Simulation summary

compound, space group, case, theory, formation energy with Fermi level in mid gap [eV]
Ti2O9P2, #2, "hydrogen in an interstitial position, at the chemical potential limit most favorable to the defect", r2SCAN with HSE06 band edges, 0.07